Formula; Space group; Case; measured; Theory; Result
Nb2O12Pu5; C2/m; -; -; DFT (r2SCAN); formation energy from the elements -3.32 eV atom⁻¹
CoGa4ZnZr; P4/mmm; nonmagnetic calculation; -; DFT (r2SCAN); "shear modulus 74 GPa; Young's modulus E 185 GPa"
BrLuO; Pmmn; -; -; DFT (r2SCAN); calculated E_g 5.05 eV
MnO3Pb; P4mm; -; -; r2SCAN+U; "largest local moment 2.56 Bohr magnetons; magnetization 0.58 T; magnitude of the spin polarization at the Fermi level 77 %; energy by which FM order is favored over the best competing order 11 meV per magnetic atom"
Al3O6Rh; R-3; -; -; r2SCAN+rVV10; formation energy from the elements -2.71 eV atom⁻¹
ClCo2Cs2Se2; I4/mmm; -; -; r2SCAN+rVV10; formation energy from the elements -1.10 eV atom⁻¹
H3BOF4; Cc; -; -; DFT-PBE; formation energy from the elements -2.02 eV atom⁻¹
CaMg2Bi2; P-3m1; -; -; HSE06+D3; net magnetization 0.00 μB/atom
BrCl7Ru; P-1; -; -; r2SCAN+rVV10; net magnetization 0.00 μB/atom
AuCdSn3; R-3m; -; -; DFT (r2SCAN); cell volume per atom 29.2 A^3/atom
UO2Br2; Pnma; -; -; DFT (r2SCAN); "mass density 6.05 g/cm^3; decomposition energy (negative if stable) -13 meV per atom; crystal binding energy relative to isolated atoms 5.14 eV atom⁻¹"
4H-MnO3Sr; -; -; MnO3Sr (cubic, Pm-3m): ordered moment 2.6 μB (for Mn, 77 K); r2SCAN+U+rVV10; "largest local moment 2.49 Bohr magnetons; magnetization 0.00 T; energy by which FM order is favored over the best competing order -75 meV per magnetic atom"